DFT results

r2SCAN gives hexagonal P7Ru12Sc2 [No. 174] an average interband ε_2 from 800 to 2500 nm of 33.8, a mean absorption cross section per unit volume of a small sphere in water at wavelengths from 700 to 1350 nm of 3.6 μm² per μm³ and a mean absorption cross section per unit volume of a small sphere in water at wavelengths from 400 to 700 nm of 11.0 μm² per μm³.
r2SCAN gives hexagonal CaCu4Ni [No. 187] an average interband ε_2 from 800 to 2500 nm of 35.9, a mean absorption cross section per unit volume of a small sphere in water at wavelengths from 700 to 1350 nm of 5.4 μm² per μm³ and a mean absorption cross section per unit volume of a small sphere in water at wavelengths from 400 to 700 nm of 20.0 μm² per μm³.
r2SCAN gives rhombohedral C2TiW [No. 166] an average interband ε_2 from 800 to 2500 nm of 45.4, a mean absorption cross section per unit volume of a small sphere in water at wavelengths from 700 to 1350 nm of 5.7 μm² per μm³ and a mean absorption cross section per unit volume of a small sphere in water at wavelengths from 400 to 700 nm of 16.2 μm² per μm³.
r2SCAN predicts that orthorhombic CaIn2Rh [No. 63] has an average interband ε_2 from 800 to 2500 nm of 29.0, a mean absorption cross section per unit volume of a small sphere in water at wavelengths from 700 to 1350 nm of 5.6 μm² per μm³ and a mean absorption cross section per unit volume of a small sphere in water at wavelengths from 400 to 700 nm of 22.0 μm² per μm³.
r2SCAN predicts that Nb5Ga3 [I4/mcm] has an average interband ε_2 from 800 to 2500 nm of 39.7, a mean absorption cross section per unit volume of a small sphere in water at wavelengths from 700 to 1350 nm of 4.4 μm² per μm³ and a mean absorption cross section per unit volume of a small sphere in water at wavelengths from 400 to 700 nm of 11.5 μm² per μm³.
r2SCAN gives cubic AuGa [No. 198] an average interband ε_2 from 800 to 2500 nm of 36.6, a mean absorption cross section per unit volume of a small sphere in water at wavelengths from 700 to 1350 nm of 2.1 μm² per μm³ and a mean absorption cross section per unit volume of a small sphere in water at wavelengths from 400 to 700 nm of 5.9 μm² per μm³.
r2SCAN predicts that tetragonal Ga3Mg5 [No. 140] has an average interband ε_2 from 800 to 2500 nm of 72.9, a mean absorption cross section per unit volume of a small sphere in water at wavelengths from 700 to 1350 nm of 2.1 μm² per μm³ and a mean absorption cross section per unit volume of a small sphere in water at wavelengths from 400 to 700 nm of 9.8 μm² per μm³.
r2SCAN gives cubic Al2LiNi [No. 225] an average interband ε_2 from 800 to 2500 nm of 8.0, a mean absorption cross section per unit volume of a small sphere in water at wavelengths from 700 to 1350 nm of 14.4 μm² per μm³ and a mean absorption cross section per unit volume of a small sphere in water at wavelengths from 400 to 700 nm of 9.5 μm² per μm³.
r2SCAN predicts that Ta5Mo2 [I4/mmm] has an average interband ε_2 from 800 to 2500 nm of 27.4, a mean absorption cross section per unit volume of a small sphere in water at wavelengths from 700 to 1350 nm of 5.6 μm² per μm³ and a mean absorption cross section per unit volume of a small sphere in water at wavelengths from 400 to 700 nm of 13.3 μm² per μm³.
r2SCAN predicts that rhombohedral AsNa8Pd3 [No. 160] has an average interband ε_2 from 800 to 2500 nm of 24.6, a mean absorption cross section per unit volume of a small sphere in water at wavelengths from 700 to 1350 nm of 9.2 μm² per μm³ and a mean absorption cross section per unit volume of a small sphere in water at wavelengths from 400 to 700 nm of 52.2 μm² per μm³.
r2SCAN gives cubic AlGaPt [No. 216] an average interband ε_2 from 800 to 2500 nm of 20.8, a mean absorption cross section per unit volume of a small sphere in water at wavelengths from 700 to 1350 nm of 1.5 μm² per μm³ and a mean absorption cross section per unit volume of a small sphere in water at wavelengths from 400 to 700 nm of 40.3 μm² per μm³.